Formula  Symmetry  Theory  Average volume per atom [Å³ per atom]
yttrium copper nickel sulfide YCuNiS₄  Cm  r²SCAN+rVV10  18
Mg5VO6  C2/m  r²SCAN+U  9
YMo2N3  P63/mcm  r²SCAN  11
copper thorium oxide Cu₂ThO₄  I4₁/a  r²SCAN+U  12
La₂Zn₂BN₃  Pmma  r²SCAN  16
magnesium scandium aluminum nitride Mg₃ScAlN₄  C2/c  r²SCAN  12
SrGaS3  C2/c  r²SCAN  24
Y2MoN3  C2/c  r²SCAN  14
gadolinium aluminium garnet  P3̄m1  r²SCAN  11
lanthanum manganese aluminum nitride LaMn₃AlN₄  C2/m  r²SCAN  12
MoCuSi2  C2/m  r²SCAN  13
magnesium vanadium oxide Mg₄V₃O₇  C2/m  r²SCAN+U  10
strontium copper iridium oxide Sr₂Cu₂IrO₅  C2/c  r²SCAN  14
Y2Cu2MgS5  Cmcm  r²SCAN  21
scandium tantalum germanide ScTa₆Ge  P4/nmm  r²SCAN  18
MgBeMo2N4  R3m  r²SCAN  9
Y₂Cu₅Bi intermetallic  Amm2  r²SCAN  19
L10 manganese aluminum  -  r²SCAN  14
Ni₂Pt₃ intermetallic  P4/m  r²SCAN  14
niobium vanadium nitride Nb₄VN₅  P6₃/mmc  r²SCAN  11
lutetium ruthenium oxide Lu₂RuO₅  P2₁/c  HSE06  12
aluminum titanium nitride AlTiN  R3̄m  r²SCAN  11
magnesium manganese scandium oxide MgMnScO₄  R3̄m  r²SCAN+U  11
nickel chromium selenide Ni₂Cr₂Se₅  P2₁/m  r²SCAN+rVV10  18